DFT results

1. SnSSe, ultrathin sheet: DFT (PBEsol) (remark: doubtful) conduction band minimum below the vacuum level 5.1 eV
2. M'-YTaO$_4$, (0 1 0) face, 16.3 Å thick: BLYP conduction band minimum below the vacuum level 3.1 eV
3. trigonal ordered Sc$_{0.5}$Ga$_{0.5}$N (P3m1, no. 156), (11$\bar{2}$0) face, 6.8 Å thick: DFT (PBE) conduction band minimum below the vacuum level 2.5 eV
4. stishovite (SiO$_2$) (P4$_2$/mnm, no. 136), (0 0 1) face, 8.0 Å thick: DFT (r2SCAN) conduction band minimum below the vacuum level 3.7 eV [experimental value: SiO2 (amorphous): electron affinity 0.9 eV (300 K, approximate)]